Simulation summary

| Compound | System | Method | Remark | Result |
|---|---|---|---|---|
| a-HfO₂ (6.7 OH/nm²) | reaction [C4H9O3P]H* + Hf(MeCp)2Me(OMe) → [C4H9O3P]Hf(MeCp)2(OMe)* + CH4 (Hf(MeCp)2Me(OMe) = methoxo(methyl)bis(methylcyclopentadienyl)hafnium) at a full inhibitor layer of butylphosphonic acid (bound by BuPO3H2 + OH* → PC4H10O3* + H2O; 3.3 per nm²), less one molecule per cell,, surface cell area 1.19 nm², p = 10 Pa | transition-state theory on r2SCAN+rVV10 | not checked against measurements; an unconfirmed saddle; one patch of a glass that a learned potential made; with estimated vibrations | Arrhenius activation energy Ea with the adsorbed state as initial state, T = 250 °C 1.12 eV; log10 of the prefactor of the reaction from the adsorbed state in s⁻¹ at 250 °C 13.4; log10[k(250 °C)/s⁻¹] for the adsorbed precursor state reacting 2.6; log10 of the rate constant of the reverse reaction in s⁻¹ at 250 °C -5.4; log10 of the reaction probability at 250 °C -5.1 |
| O vacancy near the amorphous Al₂O₃/amorphous InGaZn₄O₇ interface | 0.2 Å into the amorphous InGaZn4O7 from interface 2, total charge 0, reaction: the O vacancy + H2 → 2 H on its cations | RPBE | one path at one site in one model; not checked against measurements | Ea,fwd 0.80 eV; energy of the transition state relative to the final state 0.93 eV; reaction energy (negative = exothermic) -0.13 eV |
| AlN(10-10), with one NH2 on each top Al and one H on each top N | reaction N-H* + WF6 → N-WF5* + HF (first ligand exchange), 0.93 nm² cell | rev-vdW-DF2//r2SCAN+rVV10 | not checked against measurements; other bonds change too | reactant adsorption energy (negative if bound) -1.10 eV; reaction energy ΔE, separated reactants → separated products -0.87 eV; energy of reaction from isolated reactants to adsorbed products, before any product desorbs -1.31 eV; energy of desorption of the gaseous product 0.44 eV |
| (001)-oriented polar orthorhombic HfO₂ (space group Pca2_1) between short-circuited (0001)-oriented rhenium electrodes | thickness 8 cation layers, hcp-Re strained to the film's in-plane lattice, single domain, abrupt interfaces, cubic fluorite as the polarization reference | HSE06 band edges on the r2SCAN+rVV10 line-up | this method missed its lab check; the electrode is strained by up to 5.3% | Schottky barrier for electrons ΦBn (P away from the contact) 1.99 eV; φBn at the interface where P points from the film into the electrode 3.07 eV; φBp at the interface where P points from the electrode into the film 4.22 eV; hole Schottky barrier height with polarization pointing toward the interface 3.15 eV |
| the aqueous cleavage of the Si-C bond of Si(OH)2F-CH3 (a cluster model of a low-k organosilicate) by OH⁻ | 3 further explicit waters, etchant at 1 mol/L, associative path | PBE0-D3(BJ)/SMD//B3LYP-D4 | this method missed its lab check | relative Gibbs energy of the pre-reactive complex (25 °C, separated reactants as zero) -15.3 kJ mol⁻¹; ΔG_TS1 referenced to the separate reactants (Si–O bond making and H transfer, T = 25 °C) 39.6 kJ mol⁻¹; ΔGIM relative to the sum of the isolated reactants (adduct intermediate, T = 25 °C) 9.0 kJ mol⁻¹; Gibbs free energy change from the separate reactants to transition state 2 (Si–C bond rupture with 2 H transfers) at 25 °C 123.3 kJ mol⁻¹; product-complex free energy at 25 °C, referenced to the free reactants -100.4 kJ mol⁻¹ |
| bare Mo(110) | reaction MoCl5 → MoCl4* + Cl* at a full inhibitor layer of (dimethylamino)trimethylsilane (bound by SiMe3(NMe2) → SiC5H14N* + ½ H2; 2.0 per nm²), less one molecule per cell,, 1.54 nm² cell, gas at 10 Pa | transition-state theory on rev-vdW-DF2//r2SCAN+rVV10 | not checked against measurements; an upper limit; with estimated vibrations | log10 of the reaction probability at 400 °C 0.0 |
| melt-quenched amorphous InGaZnO₄ (quench rate 270 K/ps) | O atom (bonded to 1 In, 1 Ga and 1 Zn; 3.78 Å from the defect) at interstitial H (charge -1; as a hydroxyl; nearest metals Zn at 2.1 Å, Ga at 2.3 Å, Ga at 2.5 Å, In at 2.9 Å and In at 3.2 Å) | HSE06 on r2SCAN geometries | such values missed their lab check; a learned potential made the glass; metals trap two of the electrons, and in HSE06 such forms are almost never as stable as charge +1; includes a lasting rearrangement of the glass | ¹⁷O NMR quadrupolar coupling parameter C_Q 6.50 MHz |
| HfCl₄ adsorbed on the bare (110) facet of Ta | adsorbed without dissociation, 0.81/nm² | RPA@PBEsol//r2SCAN+rVV10 | not checked against measurements; partly dissociated, with a bond stretched by over 18% | adsorption energy E_ads (negative = exothermic) -2.86 eV |